Computed values

InGaZnO₄ (amorphous, quench rate = 270 K/ps), In atom (with a share of the trapped electrons; neighbours O at 2.14, 2.23, 2.24, 2.38 and 2.63 Å; nearest metal In at 2.80 Å; 5.23 Å from the defect) at an O vacancy holding one H (charge -1; as H on metal; the missing O was bonded to 2 In and 2 Ga; nearest metals Ga at 1.8 Å, Ga at 2.3 Å, In at 2.5 Å, Zn at 3.4 Å and In at 3.5 Å); r²SCAN ΔSCF (remark: not checked against measurements; a learned potential made the glass; the structure isn't a minimum in HSE06; it may ionize in a larger cell; metals trap two of the electrons, and in HSE06 such forms are almost never as stable as charge +1; includes a lasting rearrangement of the glass; without the cell's charged background, about 0.2 eV higher per unit of positive charge); In 3d chemical shift in binding energy, referenced to the average of all In sites in the defect-free film -0.13 eV